Ga2TeS2 (space group Cc) by HSE => calculated minimum vertical gap between the valence and conduction bands 1.53 eV
Cu2ZnSiSe2S2 (110) surface (space group Pmn21) by r²SCAN => ionization potential (IP) 5.0 eV
Er-Ni-Sn compound Er2Ni2Sn (space group P4/mbm) by r²SCAN => cell volume per atom 19 Å3/atom
Fe-Co-Al compound Fe2Co2Al7 (space group I4/mmm) by r²SCAN => cell volume per atom 12 Å3/atom
thallium holmium telluride (TlHo5Te4) (space group I4/m) by r²SCAN => cell volume per atom 29 Å3/atom
double perovskite Cs2NaBiCl6 by AMSET without the carriers' screening of phonons (r2SCAN's bands fitted to HSE06's, with spin-orbit coupling) => relative contribution of polar optical phonons to electron scattering in the pure crystal at 600 K 97 %, n-type power factor anisotropy at 600 K (AMSET, best-axis peak over worst-axis value at the same doping) 1.0, (S²σ)_max along the best-performing axis (n-type, T = 600 K, AMSET) 0.6 μW/(cm K²), AMSET n-type conductivity at 600 K for n = 10¹⁹ cm⁻³ 1 S/cm, μe (n = 10¹⁹ cm⁻³, 600 K, AMSET) 0.0 cm²/(V s)
Li2Ni2C (space group P4/mmm) by r²SCAN => net magnetization 0.2 Bohr magnetons per atom
ZrNbB3 (space group Cmcm) by r²SCAN => r2SCAN electron-phonon resistivity at 300 K in the lowest-resistivity direction 8.27 μΩ-cm
Zn3(AsO4)2 (space group P21/c), gap: HSE06, wavelength: 589, thickness: 500 by r2SCAN with independent particles and HSE06's gap, where absorption reaches 1 per μm (remark: by direct transitions alone, 0.72 eV above the indirect gap) => photon energy at α = 1 × 10⁴ cm⁻¹ 5.14 eV
indium sulfide (In2S5) (space group C2/c) by a calculation of effective masses (r2SCAN on HSE06+D3's structure, without spin-orbit coupling) => energy separation between the CBM and the opposite-spin conduction band edge 0.00 eV, interband spacing to the next-higher band at the electron band edge 0.26 eV, minimum VB1–VB2 splitting over states near the VBM 0.00 eV, smallest principal effective mass of holes 1.15 m_0, mh* along the heaviest direction 3.64 m_0, abs(Ev↑ − Ev↓) 0.00 eV
calcium tin selenide (Ca2SnSe4) (space group Cmmm) by r2SCAN+rVV10 => maximum directional lattice thermal conductivity at 300 K from the Boltzmann transport equation with r2SCAN 6.41 W/(m K), κL/κL,bulk for 50 nm grains at 300 K (r2SCAN+vdW) 66.4 %
La-Rh-Au compound La4Rh3Au (space group Pmm2) by r²SCAN => density ρ 8.97 g/cm3, energy above the convex hull of competing phases 30 meV per atom, cohesive energy of the solid 5.24 eV atom⁻¹, Fermi-level density of states 0.58 per eV per atom
zirconium tin oxide (ZrSnO4) (space group Cmmm) by G₀W₀@r2SCAN (with r2SCAN's spin-orbit coupling added) => calculated Eg^dir (G0W0+SOC) 4.37 eV, calculated difference between the direct and fundamental band gaps (G0W0+SOC) 0.00 eV
Sr3Ni7N4 (space group Immm) by r²SCAN => cell volume per atom 16 Å3/atom
Sc-Ir-Ga compound Sc2IrGa (space group Fm-3m) by r²SCAN => r2SCAN electron-phonon resistivity at 300 K in the lowest-resistivity direction 28.54 μΩ-cm, ρ_max/ρ_min over crystal directions in r2SCAN 1.00, ρph(77 K) from Ziman's formula with r2SCAN 5.79 μΩ-cm, relative temperature coefficient of the electron-phonon resistivity, d(ln ρ)/dT, at 300 K 0.349 % per K, r2SCAN Drude scattering time τ at 300 K 8.8 fs, r2SCAN plasma frequency 4.41 eV
Dy2Ge2O7 (space group C2/m) by HSE => cell volume per atom 14 Å3/atom
magnesium mercury zinc selenide (MgHg2ZnSe4) (space group I-4) by r²SCAN => shear modulus G 18 GPa, Young modulus 48 GPa
Sr-Bi compound Sr5Bi3 (space group P63/mcm) by r2SCAN+rVV10 => net magnetization 0.1 Bohr magnetons per atom
Ba-Mg-Cd compound Ba2MgCd6 (space group P-3m1) by r²SCAN => current spin polarization P (majority minus minority) 0.00 %, smallest unscreened plasma frequency for any polarisation direction 3.93 eV, free-carrier plasma frequency along the direction where it is highest 4.37 eV, resistivity–MFP product 16.6 10⁻¹⁶ Ω m², ρλ figure of merit along the optimum axis 15.8 10⁻¹⁶ Ω m², ρλ figure of merit along the least favorable axis 18.2 10⁻¹⁶ Ω m²
Mg2SnSiP4 (space group I-4) by r2SCAN+rVV10 => bulk modulus B0 72 GPa
Ru-Sn compound RuSn (space group P213), (110) surface by r²SCAN => surface energy γ 1.5 J/m2
scandium zirconium oxide (Sc2Zr5O13) (space group R3) by r²SCAN => r2SCAN-calculated ε_inf 4.87
NiAu2GeO4 (space group P2/c), temperature: 300 by Boltzmann equation in r2SCAN+U => mode-averaged phonon linewidth normalized by frequency at 300 K in r2SCAN with a Hubbard U correction 1.1 %, proportion of κ_lat due to intermode phonon tunnelling at 300 K (Boltzmann transport, r²SCAN+U) 2.11 %
NbCuAl (space group Amm2) by r²SCAN => net magnetization 0.0 Bohr magnetons per atom